Computed values

Formula, Symmetry, Theory, Remark, Result, experiment
monoclinic LiAgBeSiS₄, Pc, r²SCANh, -, formation energy -1.0 eV/atom, -
hexagonal LaThCo₂Ni₈, P6/mmm, PBEsol, -, density 9.80 g cm⁻³; electronic density of states at the Fermi level N(EF) 0.93 per eV per atom, -
tetragonal Ni₃Pd₄Zn, P4/mmm, PBEsol, -, shear modulus G 65 GPa; modulus of elasticity 175 GPa, -
monoclinic Sr₃Tm₂Si₅, P2₁/m, r2SCAN, 4f moments left out, net spin moment 0.0 μ_B/atom, -
hexagonal ordered ZrSb₀.₅P₀.₅, P6₃/mmc, r2SCAN, -, atomic volume 21 Å³/atom, -
monoclinic boron trioxide, Cc, HSE06, -, computed E_gap 8.7 eV, B2O3 (phase not stated): band gap = 9.0 eV
triclinic Al₃TiO₅N, P1, r2SCAN, -, shear modulus G 134 GPa; modulus of elasticity 339 GPa, -
InReS3, P-1, r²SCAN+rVV10, -, atomic volume 22 Å³/atom, -
VWFe6, P-6m2, r2SCAN, -, formation energy 0.2 eV/atom, -
orthorhombic NaScGeS₄, Pnma, r²SCAN+rVV10, -, formation energy -1.3 eV/atom, -
orthorhombic ordered ZnSb₀.₅As₀.₅, P2₁2₁2₁, G0W0 with spin-orbit coupling, -, computed E_gap 0.4 eV, -
monoclinic GeWTe₃, C2/m, r²SCAN+rVV10, -, computed E_gap 0.5 eV, -